Calculated properties

* decomposition of surface-bound RuCl2(CO)3 to surface-bound RuCl(CO)3 and Cl on Ru(0001) with 15.7 coadsorbed Zn atoms per nm², supercell area of 1.02 nm²: r2SCAN+rVV10//rev-vdW-DF2 (remark: the same calculation in rev-vdW-DF2 missed its lab check on clean surfaces' barriers) energy of the activated complex relative to the reactant in the gas phase -2.64 eV, ΔΔE_TS (covered − clean, each vs. gas phase) 2.71 eV